Q: What does r²SCAN+rVV10//rev-vdW-DF2 give for the reaction H2* → 2 H* on Rh(111) precovered with 4.0 Cl per nm² (1.01 nm² cell) (remark: the same calculation in rev-vdW-DF2 missed its lab check on clean surfaces' barriers; the slab's lower magnetic state isn't used)?
A: The activation energy from the adsorbed reactant is 0.04 eV, the reverse activation barrier from the separately adsorbed products is 0.41 eV, the ETS relative to the gas-phase reactant is -0.47 eV and the ETS(covered) − ETS(clean), both relative to the gas phase is 0.17 eV.

Q: What does RPBE//r²SCAN+rVV10 give for the reaction O-GaEt2* + H2O → O-GaEt(OH)* + C2H6 (co-reactant's ligand exchange; following O-H* + GaEt3 → O-GaEt2* + C2H6; the grafted Ga is bonded to one O and one OH of the surface) on hydroxylated β-Ga2O3(010), with 5.8 terminal OH and 5.8 bridging OH per nm² (1.37 nm² cell) (remark: r2SCAN+rVV10 missed its lab check on barriers; a higher saddle may lie on the way; a lower path may exist; the barrier may be largely the molecule's release from another site)?
A: The activation energy from the adsorbed state is 1.05 eV, the apparent barrier referenced to separated reactants is 0.90 eV and the energy barrier of the reverse surface reaction, from adsorbed products is 2.20 eV.

Task: estimate the DD-r²SCAN result for a vacancy–Al defect pair (v(N)–Al(Si)) in beta-Si3N4 (space group No. 176) (ground-state structure at each charge state q) (remark: not checked against measurements).
Answer: relaxation volume of the defect with charge +2, electron chemical potential at the VBM 9.4 Å³, relaxation volume of the defect with charge +2, electron chemical potential at the CBM 13.9 Å³, strain derivative of the defect formation energy, dE_f/dε, for biaxial tension in the (001) plane, q = +2, EF at the VBM -353 meV/%, rate of change of the formation energy with uniaxial-stress tensile strain along [100], q = +2, Fermi energy at the valence band edge, lowest value over orientations -138 meV/% and upper limit over orientations of the formation energy vs. tensile strain slope, uniaxial stress along [100], charge +2, Fermi energy at the valence band edge -72 meV/%

Q: What does r2SCAN meta-GGA give for a single Cu atom inserted into the a-Si:H network at 10 at.% H (electron chemical potential at midgap) (remark: not checked against measurements; a learned potential made the glass)?
A: The equilibrium charge state is 1 e.

Task: estimate the HSE06 hybrid DFT result for an O vacancy with 2 of its neighboring O swapped for 2 N, near the a-Al2O3/a-InGaZnO4 interface (0.2 Å deep in a-InGaZnO4, measured from interface 1) (remark: one site in one model; one charge is only metastable; this method missed its lab check).
Answer: ε(0/-1) − E_VBM, a-InGaZnO4 3.90 eV, ε(0/-2) − E_VBM, a-InGaZnO4 3.45 eV and ε(-1/-2) − E_VBM, a-InGaZnO4 3.01 eV

Task: estimate the HISS + transition-state theory with a kT/h prefactor result for three-coordinated Si defect (2 × Si, 1 × O neighbors) near the interface of Si(001) with Al2O3 (0.6 Å into the Si from interface 2, the lower (001) face of Si against Al2O3, total charge +1, reaction: Si-H + H in a bond of the channel → bare Si + H2) (remark: one path at one site in one model; the same calculation in HSE06 missed its lab check).
Answer: log10 of the ZPE-corrected forward rate constant in s⁻¹ at 125 °C -0.9, log10 of the ZPE-corrected forward rate constant in s⁻¹ at 400 °C 5.0, log10 of the ZPE-corrected reverse rate constant in s⁻¹ at 125 °C 1.5 and log10 of the ZPE-corrected reverse rate constant in s⁻¹ at 400 °C 6.4

Q: What does HSE06 hybrid DFT give for wurtzite GaN with Sc on 50% of the cation sites, with the dopants filling whole columns along c (stress-free, Ga24Sc24N48 cell) (remark: this method missed its lab check)?
A: The theoretical energy band gap (counting any defect levels) is 4.0 eV.

Q: What does B3LYP-D4/C-PCM give for the first intermediate in the aqueous cleavage of the Sn-O bond of Sn(OH)3-OSn(OH)2CH3 (a cluster model of a tin-oxo resist) by HF with H3O⁺ (3 further explicit waters, etchant at 1 mol/L, its parts already together, a path on which the metal first binds the new group; at this point: with the bond whole and a new group other than water on the metal)?
A: The Sn–O(leaving group) distance is 2.015 angstrom, the d(Sn–F) of the new bond is 2.039 angstrom and the ∠(new ligand–central atom–leaving group) is 88 deg.